First-principles data

Calculations on Tl2CaSe2 (R-3m) with r²SCAN+rVV10 yield a volume of 29.6 Å^3/atom.